First-principles data

The reaction N-H* + hexyne → N-(hexyne·H)* (hexyne = 3-hexyne) on amorphous Si3N4 with surface densities of 4.3 NH2 and 4.3 NH per nm² (1.16 nm² cell) was studied in optB88-vdW//r2SCAN+rVV10 (remark: not checked against measurements; its edge-sharing tetrahedra may be unusually reactive; one patch of a glass that a learned potential made; the slab has a lower form), where its ΔE_rxn (separated reactants → adsorbed products) equals -1.55 eV.
The band of the antisymmetric Si-H stretch of SiH2 bonded to Si (mixed with the Si-H stretch of SiH2 bonded to Ge and Si; one mode per cell) at the reacting site after the step Si2H6(g) → Si2H5* + H* (at the two atoms of one dimer (bare Si and bare Ge)) on (2×1) reconstruction of clean Si(001) (2.4 nm² cell) was studied in rev-vdW-DF2 (remark: the product may have lower forms), where its mean bond length ⟨r⟩ of the stretching bonds equals 1.496 angstrom.
the gas-phase dissociative ionization e⁻ + InCl3(NMe3) → InCl2(NMe3) + Cl⁺ + 2 e⁻ was studied in B2GP-PLYP-D3(BJ)//ωB97X-D3(BJ) (remark: not checked against measurements), where its thermodynamic threshold energy at 0 K equals 16.95 eV.
Within r2SCAN with semicore states, a Ga atom (bonded to 4 O at 1.85 to 1.94 Å) in amorphous Ga-Zn oxide (Ga:Zn = 1:1) (defect-free, quenched sample 1) (remark: such values missed their lab check; a learned potential made the glass) is found to have a ⁷¹Ga quadrupole coupling constant (C_Q) of 22.1 MHz.